Calculated properties

Ti3NbC2N2 [R3m] by vdW-DF3-opt1 -> calculated band gap 0.00 eV